formula	symmetry	system	theory	BSE-calculated electron–hole binding energy of the lowest-lying spin-singlet exciton [eV]	energy of the first bright exciton relative to the lowest singlet exciton [meV]	offset above S_1 of the lowest singlet exciton that is not optically dark [meV]	total oscillator strength of the lowest bright exciton [per nm³]	lowest bright exciton oscillator strength for optimally polarised light [per nm³]	exciton singlet–triplet splitting [meV]
xenotime YPO4	I41/amd	gap: G0W0	the Bethe-Salpeter equation (on r2SCAN's bands)	1.257	138	138	6.47	9.7	122.2